First-principles data

La3LuCr4C2Si4 (space group Amm2) by PET-OMat-S (machine-learned potential) → Voigt–Reuss–Hill shear modulus 56.95 GPa, VRH-averaged elastic modulus E 138.2 GPa, highest Gamma-point phonon wavenumber of the calculated cell 614.2 cm⁻¹, excess enthalpy over a mechanical mixture of I4/mmm La2Cr2CSi2 and I4/mmm Lu2Cr2CSi2 14.85 meV per atom, ν_H 0.213, v_L (polycrystal) 5.027 km s⁻¹
Al2Cu2Se3Te (space group C2, monoclinic) by GGA-PBEsol → Voigt–Reuss–Hill shear modulus 28.37 GPa, VRH-averaged elastic modulus E 74.80 GPa, ν_H 0.318